First-principles data

Task: estimate the DFT (r2SCAN) result for half-Heusler NiScSb.
Answer: net magnetic moment μ 0.00 μB per atom

Q: What does BEEF-vdW give for AlPmO₃ (space group Pnma, no. 62) (remark: 4f moments left out)?
A: The net magnetic moment μ is 0.00 μB per atom.

Task: estimate the DFT-PBEsol result for Al₄NiCoLaCa (space group P2₁/m, no. 11).
Answer: net magnetic moment μ 0.00 μB per atom

Task: estimate the r2SCAN+rVV10 result for AlGaS₃ (space group R3m, no. 160).
Answer: net magnetic moment μ 0.00 μB per atom

Task: estimate the DFT (r2SCAN) result for AcY₂Se₄ (space group Cmcm, no. 63).
Answer: net magnetic moment μ 0.00 μB per atom

Task: estimate the hybrid DFT (HSE06) result for ordered Hg₀.₅Zn₀.₅O (space group R3̄m, no. 166).
Answer: net magnetic moment μ 0.00 μB per atom

Task: estimate the r2SCAN+rVV10 result for CuCl₂ (space group Pnnm, no. 58).
Answer: net magnetic moment μ 0.00 μB per atom

Task: estimate the r2SCAN+U result for Mn₃Ge₂O₂₅P₆ (space group R3̄, no. 148).
Answer: net magnetic moment μ 0.00 μB per atom

Task: estimate the DFT (r2SCAN) result for Ir₇Rh₃Ni₂W₄ (space group P4̄m2, no. 115) (remark: the magnetic order is undecided).
Answer: net magnetic moment μ 0.00 μB per atom

Task: estimate the r2SCAN+D4 result for Bi₈Te₃ (space group R3̄m, no. 166).
Answer: net magnetic moment μ 0.00 μB per atom

Q: What does hybrid DFT (HSE06) give for Ta₂Sn₂ZrScLiO₁₃ (space group P2₁, no. 4)?
A: The net magnetic moment μ is 0.00 μB per atom.

Q: What does DFT (r2SCAN) give for AlNi (space group Cmcm, no. 63)?
A: The net magnetic moment μ is 0.00 μB per atom.

Q: What does DFT (r2SCAN) give for In4Al5As9 (space group I-4m2)?
A: The net magnetic moment μ is 0.00 μB per atom.

Task: estimate the DFT (r2SCAN) result for Ir₃Fe₂ (space group R3̄m, no. 166).
Answer: net magnetic moment μ 0.00 μB per atom

Q: What does DFT (r2SCAN) give for ZnAgNb (space group Cmme, no. 67)?
A: The net magnetic moment μ is 0.00 μB per atom.

Q: What does DFT (r2SCAN) give for Th₃BiN₃ (space group C2/m, no. 12)?
A: The net magnetic moment μ is 0.00 μB per atom.